Computed values

1. Ba3 Mg1 O1 P2 (space group P4/mmm): SevenNet-l3i5 (machine-learned potential) volume 32.7 Å³/atom